Computed values

BeAlRhSe4 (Imma), (110) surface / r²SCAN / valence band maximum below the vacuum level 5.58 eV
orthorhombic W₂MoReC₄ (Amm2), gap: HSE06, wavelength: 365, period: 100, width: 30, height: 150 / PBEsol, with independent particles / Re(ñ) of the film at 365 nm 4.02 / extinction coefficient k of the film at 365 nm 2.53
C14 Laves phase KAu₂ (P6₃/mmc) / r²SCAN / phonon-limited resistivity at 300 K along the most conductive direction (r2SCAN) 20.10 micro-ohm cm / ρ_max/ρ_min over crystal directions in r2SCAN 1.04 / r2SCAN electron-phonon resistivity at 77 K in the Ziman approximation 4.79 micro-ohm cm / temperature coefficient of the phonon-limited resistivity at 300 K in r2SCAN 0.338 % per K / Drude momentum relaxation time at T = 300 K calculated with r²SCAN 10.0 fs / Drude plasma frequency calculated with r2SCAN 4.86 eV
rhombohedral Ba₂BiCdO₆ (R3̄) / G0W0 from r2SCAN / G0W0/r2SCAN relative band narrowing at E_F 0.00 % / occupied bandwidth from G₀W₀ on top of r²SCAN 5.09 eV / Fermi-level renormalisation factor Z from single-shot GW on r²SCAN 0.52
tetragonal Sn₄Sb(100) slab (I4₁/a) / r²SCAN / surface energy 0.28 J/m²
monoclinic ordered Hf₀.₅Ti₀.₅Nb₂O₄N₂ (C2/m) / HSE06 / calculated VBM–CBM gap 3.17 eV
rhombohedral Co₃BeSi₄ (R3̄m) / r²SCAN / logarithmically averaged phonon energy ħω_log 27.3 meV / r2SCAN London penetration depth λ_L in the clean limit 48 nm / coherence length ξ of the defect-free superconductor calculated with the r2SCAN functional 2097 nm / twice the first moment of the Eliashberg function α²F(ω) in r2SCAN 400 meV²
orthorhombic SrNb₂Se₄ (Pbcm), temperature: 600, bands: hse06, carriers: holes, doping: 19 / AMSET without the carriers' screening of phonons (r2SCAN's bands fitted to HSE06's, with spin-orbit coupling) / AMSET hole drift mobility at T = 600 K 36 cm²/Vs / hole mobility μ_h at 600 K along the second-highest-mobility axis (AMSET) 41 cm²/Vs / relative contribution of polar optical phonons to hole scattering in the pure crystal at 600 K 93 % / inverse hole lifetime due to polar phonons in the impurity-free crystal at 600 K 74.7 per ps / μ_h (p = 10¹⁹ cm⁻³, 600 K, AMSET) 29 cm²/Vs / σ (p = 10¹⁹ cm⁻³, 600 K, AMSET) 46 S/cm
tetragonal ordered In₀.₅Al₀.₅Sb (I4̄2d) / r2SCAN+rVV10 / static k value 13.8
orthorhombic HgZn₂Se₃ (Imm2), bands: hse06, direction: fastest, kelvin: 300, field: 100, length: 50 / ensemble Monte Carlo (on r2SCAN's valleys corrected by HSE06) / average electron velocity over the first 50 nm at 100 kV/cm 4.03 10⁷ cm/s / μ_e along the field (Monte Carlo) 1100 cm²/Vs
tetragonal ZnBeTe₂ (P4̄m2) / an optimally tuned hybrid (PBE-based, with a spin-orbit correction) / calculated optimally tuned hybrid-functional separation between the lowest direct gap and the fundamental gap 0.25 eV
monoclinic Lu₂Sn₄O₇ (P2₁) / r²SCAN / mass per unit volume 6.97 g/cm^3 / decomposition energy ΔE_d (compound minus competing phases) 54 meV per atom / atomization energy per atom 5.51 eV/atom